Computed values

| compound | case | method | remark | coverage-averaged reaction energy, 0 → this coverage [eV] |
|---|---|---|---|---|
| diamond(111), with one H on each top C atom, after adsorbing 9.1 O per nm² | reaction O(g) → O(surface), 0.88 nm² surface cell | rev-vdW-DF2//r²SCAN+rVV10 | r2SCAN+rVV10 missed its lab check on metals | -4.90 |